compound	case	theory	wavenumber of the lowest-lying optical phonon at the Brillouin zone centre (negative if imaginary) [cm⁻¹]
SnSSe	sheet	PET-MAD-S 1.6 (machine-learned potential)	68.00